Simulation summary

formula & system & theory & remark & log10 of the uptake rate on Mo(110) over that on Si3N4 (150 °C) & log10 of the uptake rate on Mo(110) over that on Si3N4 (250 °C) & log10 of the uptake rate on Mo(110) over that on Si3N4 (350 °C) \\
\hline
adsorbate-free Mo(110) against non-crystalline Si$_3$N$_4$ with 4.3 NH$_2$ and 4.3 NH per square nanometre & initial uptake of Mo(CO)6 after the inhibitor hexafluoroacetylacetone (enol) (100 Pa; a layer with a one-molecule gap in each cell wherever it stays), precursor partial pressure 10 Pa & transition-state theory on rev-vdW-DF2//r2SCAN+rVV10 (no better than guessing on published processes) & this method missed its lab check on sticking probabilities; first steps on ideal surfaces, not a film's selectivity; one patch of a glass that a learned potential made; the slab has a lower form; this approach missed its lab check on selectivity; uptake on Mo(110) is rough & 12.9 & 10.0 & 8.0 \\